First-principles data

bare TiN(100) vs. amorphous SiO<sub>2</sub> (4.1 OH nm⁻²), initial uptake of MoO2Br2 after the inhibitor acetylacetone (enol) (100 Pa; a layer with a one-molecule gap in each cell wherever it stays), precursor partial pressure 10 Pa; transition-state theory on optB88-vdW//r²SCAN+rVV10 (no better than guessing on published processes) (remark: r2SCAN+rVV10 missed its lab check on sticking probabilities; first steps on ideal surfaces, not a film's selectivity; one patch of a glass that a learned potential made; the limits are for a further step that takes 1 s or no time; the slab has a lower form; this approach missed its lab check on selectivity; uptake on TiN(100) is rough); lower limit of log10 of the uptake rate on TiN(100) over that on SiO2 (250 °C): 2.3; lower limit of log10 of the uptake rate on TiN(100) over that on SiO2 (400 °C): 2.9; lower limit of log10 of the uptake rate on TiN(100) over that on SiO2 (550 °C): 3.0; upper limit of log10 of the uptake rate on TiN(100) over that on SiO2 (250 °C): 5.2; upper limit of log10 of the uptake rate on TiN(100) over that on SiO2 (400 °C): 5.1; upper limit of log10 of the uptake rate on TiN(100) over that on SiO2 (550 °C): 4.8